Calculated properties

Compound, System, Theory, Remark, Result
"bare NiSi(010), in the setting Pnma, whose b is the shortest axis", "Cl atom (in Cl3OW; bonded to W, and to Ni of the surface; one of 2 alike) of reacted WOCl4 (split into Cl3OW (on Ni and Si) and Cl (on Si)), coverage 0.89 per nm²", r2SCAN on r2SCAN+rVV10 geometries, "the thin slab distorts; the surface is metastable, as it has a lower form; other products may be lower", initial-state Bader charge of Cl (no core hole) -0.55 e; Bader charge of Cl with the core hole (hole charge included) -0.02 e; Bader electrons gained by the adsorbate upon core-hole creation (overestimates the charge transfer) 0.67; range (max − min) of Cl 2p3/2 shifts over like atoms in the initial-state approximation 0.10 eV
clean amorphous InGaZnO₄ surface, "Cl atom (bonded to Si; Cl-Si 2.19 Å) of intact adsorbed Si2Cl6, at a coverage of 0.86/nm²", r2SCAN on r2SCAN+rVV10 geometries, "one small patch, and a learned potential made the glass; at best metastable, as a reacted form is lower", initial-state Bader charge of Cl (no core hole) -0.72 e; Bader charge of Cl with the core hole (hole charge included) 0.00 e; Bader electrons gained by the adsorbate upon core-hole creation (overestimates the charge transfer) 0.15
"Mo(110), with half a layer of O in threefold hollows (2×1)", "Cl atom (bonded to Ti, and to 3 Mo of the surface) of intact adsorbed TiCl4, coverage 0.89 per nm²", r2SCAN on r2SCAN+rVV10 geometries, "partly dissociated, with a bond stretched by over 18%; at best metastable, as a reacted form is lower", initial-state Bader charge of Cl (no core hole) -0.60 e; Bader charge of Cl with the core hole (hole charge included) -0.06 e; Bader electrons gained by the adsorbate upon core-hole creation (overestimates the charge transfer) 0.57
Ir(111)-(2×2) with 0.25 ML of O in fcc sites, "Cl atom (bonded to H, and to Ir of the surface; donating an H bond to O) of intact adsorbed HCl, at a coverage of 0.98/nm²", r2SCAN on r2SCAN+rVV10 geometries, "at best metastable, as a reacted form is lower", initial-state Bader charge of Cl (no core hole) -0.28 e; Bader charge of Cl with the core hole (hole charge included) 0.12 e; Bader electrons gained by the adsorbate upon core-hole creation (overestimates the charge transfer) 0.43